First-principles data

At the PBEsol level, the (010) surface of Al6As3SbP2 [Cm] (12.1 Å film) shows a surface energy of 0.90 J/m2.
At the PET-MAD-S 1.6+D3(BJ) (machine-learned potential) level, a sheet of GeSSe [P3m1] (1 layer) shows a formation energy of -0.18 eV/atom.
At the r²SCAN+D3(BJ) level, an atomically thin sheet of HfZr2TiSe8 [P2/m] (1 layer) shows an ionization potential of 5.78 eV.
At the LDA level, an atomically thin sheet of Sc2F3Br3 [R3] (5 layers) shows a computed smallest direct gap of 0.284 eV.